| formula | space group | functional | result |
|---|---|---|---|
| ScIr2 | #194 | DFT-r2SCAN | compression modulus 234 GPa |
| Ca2RuO5 | #19 | DFT-r2SCAN | maximum local magnetic moment 0.91 μ_B; saturation magnetisation μ_0M_s 0.00 T; FM stabilisation energy against the most favourable competing order -5 meV per magnetic atom |